crystal & symmetry & method & net spin moment [Bohr magnetons per atom] \\
\hline
RhBe$_{2}$Al & No. 225 & r2SCAN & 0.0 \\
HgBS & P-3m1 & r2SCAN+rVV10 & 0.0 \\